DFT results

Be2TeSe [I-42d] by hybrid DFT (HSE06) → theoretical minimum direct band gap 2.95 eV